First-principles data

When the band of the O-H stretch of weakly hydrogen-bonded OH bonded to Si (the lower in wavenumber of 2 such; one mode per cell) at the reacting site before the step O-H* + Hf(MeCp)2Me(OMe) → O-Hf(MeCp)Me(OMe)* + MeCpH on α-cristobalite SiO2(101) with 4.9 single silanols per nm² (1.6 nm² cell) is calculated with rev-vdW-DF2 (remark: such values missed their lab check in r2SCAN+rVV10), the ω_harm is 3540 1/cm.

We ran PBEsol ΔSCF on r²SCAN+rVV10 geometries on an Al atom (bonded to 2 C, and to F of the surface) of intact adsorbed AlMe3 on F-terminated m-HfO2(-111) (18.3 F nm⁻²) (surface concentration Γ = 0.76 nm⁻²) (remark: its lab check passed, but had no case like this; the surface is metastable, as it has a lower form; partly dissociated, with a bond stretched by over 18%; its calibration, in a metal, may not carry over; at best metastable, as a reacted form is lower; a bond of the surface opens) and found that its Al 2p3/2 core ionization energy (relative to the vacuum level of the surface with no adsorbate, calibrated using one experimental peak) is 80.24 eV.